Simulation summary

compound & case & theory & remark & transition-state Co–N bond length for the bond being broken [Å] & imaginary frequency of the transition state (magnitude, rigid slab) [1/cm] & net Bader charge on the adsorbate in the activated complex [e] & zero-point energy contribution to the forward activation barrier [eV] \\
\hline
reaction Co(tmeda)Cl2* → CoCl2* + tmeda* on Si-terminated CoSi2(111) precovered with 2.7 N(CH3)2 per nm² & 1.49 nm² cell, tmeda: tetramethylethylenediamine & rev-vdW-DF2 & DFT didn't follow the whole path; further bonds break past the saddle & 3.38 & 75 & -0.89 & -0.10 \\